DFT results

Formula	Symmetry	System	Theory	Remark	Surface formation energy [J m⁻²]
YLuO3	No. 148	(0001) surface, 14.9 Å film	r²SCAN	-	1.59
ZrNH	No. 216	(110) surface, 5.3 Å film	HSE06	-	1.48
LiMoOsAl	No. 216	(110) surface, 4.3 Å film	r²SCAN	-	2.28
Hf2ZrCN2	Immm	(100) surface, 9.7 Å film	optPBE-vdW	doubtful: it includes the strain energy of another functional's geometry	3.16
La2Pt3NiIn2	No. 156	(11-20) surface, 11.4 Å film	BEEF-vdW	doubtful: it includes the strain energy of another functional's geometry	0.99
iridium monoboride	No. 63	(100) surface, 6.0 Å film	r²SCAN+SOC	-	2.57
tetragonal caesium superoxide	-	(001) surface, 17.9 Å film	PBEsol	-	0.12
MgLa2Y	No. 12	(100) surface, 7.8 Å film	MACE-MPA-0 (machine-learned potential)	-	0.69
Mg2ScPd	No. 216	(110) surface, 4.7 Å film	PET-OMat-S (machine-learned potential)	-	0.85
barium hafnium sulfide	No. 167	(10-10) surface, 4.1 Å film	r²SCAN+SOC	doubtful: it includes the strain energy of another functional's geometry	0.44
Y3MnAl3Si2	No. 189	(10-10) surface, 17.7 Å film	PET-OMat-S (machine-learned potential)	not the ground state	1.28
Hf2TiMoN2	No. 38	(010) surface, 11.2 Å film	TM	doubtful: it includes the strain energy of another functional's geometry	2.88
ordered Mg0.2Cd0.8Se	No. 82	(100) surface, 19.1 Å film	PET-OMat-S (machine-learned potential)	-	0.54
cobalt digermanide	No. 12	(100) surface, 14.4 Å film	PBEsol	-	1.25
PtCu4	No. 87	(001) surface, 7.4 Å film	LDA	doubtful: it includes the strain energy of another functional's geometry	2.03
D022 VPd3	No. 139	(100) surface, 3.8 Å film	PBEsol	not the ground state	2.09
Ti3TaNb2Ru6	No. 164	(10-10) surface, 7.6 Å film	r²SCAN	-	2.55
Fe2Rh6B	No. 225	(111) surface, 4.5 Å film	PBEsol	-	2.35
Ca3Zn	No. 62	(010) surface, 14.9 Å film	MACE-MPA-0 (machine-learned potential)	-	0.47
Y3RhAl3Sn2	P-62m	(10-10) surface, 6.2 Å film	PBEsol	-	1.19
MoCo3	No. 59	(100) surface, 6.0 Å film	optPBE-vdW	doubtful: it includes the strain energy of another functional's geometry	2.65
NaAg2AsO4	No. 121	(100) surface, 4.9 Å film	PBEsol	-	0.53
Ba2InO3F	No. 129	(100) surface, 6.2 Å film	PBEsol	-	0.77
La3Fe2B2N3	No. 139	(100) surface, 3.6 Å film	LDA	doubtful: it includes the strain energy of another functional's geometry	1.66